Simulation summary

formula & symmetry & case & method & remark & result \\
\hline
Ca3FeRhO6 & R-3c & at 600 K & r2SCAN+U & - & lattice thermal conductivity along the a axis 2.0 W/m-K; b-direction phonon thermal conductivity k_ph 2.0 W/m-K; phonon thermal conductivity parallel to c 3.6 W/m-K \\
rhombohedral RuMgF6 & R-3, rhombohedral & - & r²SCAN & - & averaged Mg self-IFC 171 N/m; averaged Ru self-IFC 722 N/m; averaged F self-IFC 145 N/m \\
trigonal InGeSe3 & P-31m, trigonal & - & r2SCAN+rVV10 & - & centroid of the In-projected phonon DOS 106 1/cm; centroid of the Ge-projected phonon DOS 209 1/cm; centroid of the Se-projected phonon DOS 142 1/cm \\
monoclinic Ga2CuAgTe2Se2 & C2, monoclinic & positive charge carriers (holes) & HSE06 + SOC & - & peak relaxation-time-normalized power factor at 300 K with S at least 100 μV K⁻¹ in absolute value 4.7 ×10¹⁰ W/(m K² s); peak relaxation-time-normalized power factor at 600 K with S at least 100 μV K⁻¹ in absolute value 25 ×10¹⁰ W/(m K² s) \\
orthorhombic Ti5As3 & Pnma, orthorhombic & - & PBEsol & - & ρ (I ∥ a) at 300 K 270 μΩ-cm; resistivity ρ_b at T = 300 K 290 μΩ-cm; resistivity ρ_c at T = 300 K 300 μΩ-cm \\
monoclinic ScBi3O6 & P2_1/c, monoclinic & - & r²SCAN & - & optical permittivity ε_opt 6.23; refraction index 2.50; birefringence 0.036; sub-gap reflectivity R 0.183; α_el 22.2 Å³ per formula unit; maximum polar LO phonon wavenumber 596 1/cm \\
Nowotny–Juza lithium zinc nitride & - & n-type carriers & HSE06 + SOC & - & highest power factor normalised by the relaxation time at 300 K 1.7 ×10¹⁰ W/(m K² s); highest power factor normalised by the relaxation time at 600 K 4.8 ×10¹⁰ W/(m K² s); highest power factor normalised by the relaxation time at 900 K 8.6 ×10¹⁰ W/(m K² s) \\
trigonal Co2ZnF6 & P-31m, trigonal & - & r2SCAN+U & without LO-TO splitting & highest optical phonon frequency at Γ 493 1/cm \\
hexagonal Nb3Te4 & P6_3/m, hexagonal & - & r2SCAN+rVV10 & - & rms thermal displacement of Nb atoms parallel to c at 298 K 0.084 angstrom; square root of the mean-square displacement (MSD) of Nb along an axis normal to c at 298 K 0.074 angstrom; rms thermal displacement of Te atoms parallel to c at 298 K 0.074 angstrom; square root of the mean-square displacement (MSD) of Te along an axis normal to c at 298 K 0.082 angstrom \\
monoclinic ordered In0.75Al0.25N & Cm, monoclinic & - & r²SCAN & - & constant-volume specific heat (Cv, 298 K) 0.346 J/(g K) \\
AgAl5S8 & F-43m & at 600 K & r²SCAN & - & median phonon mean free path for heat conduction 8.6 nm; κ-weighted median phonon speed 2.9 km s⁻¹; median heat-carrier lifetime 3.1 ps \\
orthorhombic erbium chromite & - & at 300 K & r2SCAN+U & - & lattice thermal conductivity (k_L) 9.0 W/m-K; lattice contribution to thermal conductivity in the isotopically pure limit 9.0 W/m-K; lattice thermal conductivity including grain-boundary scattering (100 nm grains) 4.9 W/m-K; lattice contribution to the thermal diffusivity 3.1 mm²/s; heat capacity at constant volume (C_v) 2.92 MJ/(m³ K); heat-capacity-weighted anharmonic linewidth (% of frequency) 1.4 \\